Simulation summary

When Cs2BaSn2S4(010) [C2/m, monoclinic] (8.3 Å thick film) is calculated with r²SCAN, the IP is 3.54 eV.
We ran r2SCAN-L on the (010) surface of Be2HgZnS4 [Cm] (9.2 Å film) and found that its IP is 5.93 eV.
When InGa3AlSb5(010) [Cm, monoclinic] (8.8 Å thick film) is calculated with GAM, the IP is 4.54 eV.
We ran r²SCAN on a nanosheet of SnPt2O6 and found that its IP is 7.33 eV.
We ran r²SCAN on La2Ag2SiSn(11-20) [P3m1, trigonal] (4.6 Å thick film) and found that its IP is 3.11 eV.
We ran r2SCAN+rVV10 on MgC2(110) [P42/mnm, tetragonal] (8.3 Å thick film) and found that its IP is 6.55 eV.
We ran LDA on Mg2Zn3Se2Te3(11-20) [R3m, rhombohedral] (4.3 Å thick film) and found that its IP is 5.69 eV.
We ran PBEsol on LiAuH2(10-10) [R-3m, rhombohedral] (9.1 Å thick film) and found that its IP is 4.10 eV.
Measurements on MgO (Fm-3m) find an ionisation energy of 9.1 eV (UPS). We ran revTPSS on MgO(11-20) [P63mc, hexagonal] (8.1 Å thick film) and found that its IP is 5.47 eV.
Experiment gives Nb2O5 (phase not stated) an ionisation energy of 7.79 eV. We ran HSE03 on R-Nb2O5(010) (3.8 Å thick film) and found that its IP is 7.60 eV.
Measurements on GaP (F-43m) find an ionisation energy of 6.05 eV. When GaP(001) [P42/mnm, tetragonal] (7.7 Å thick film) is calculated with HSE12s, the IP is 6.01 eV.
When the (010) surface of ScPdP [Pnma] (7.6 Å film) is calculated with MVS, the IP is 4.19 eV.
We ran LDA on Rb2LiIrH6(11-20) [P-3m1, trigonal] (5.9 Å thick film) and found that its IP is 3.93 eV.
When CsPbAs(010) [R3m, rhombohedral] (15.3 Å thick film) is calculated with r2SCAN+rVV10, the IP is 3.02 eV.
When the (100) surface of Tl4InBr5 [I4/m] (5.2 Å film) is calculated with LDA, the IP is 5.57 eV.
When BaAg2SiS2Te2(100) [C2, monoclinic] (17.8 Å thick film) is calculated with r2SCAN-L (remark: doubtful: the cells may differ in a second way, such as a distortion that only some of them made, so their differences needn't come from the stated change), the IP is 5.17 eV.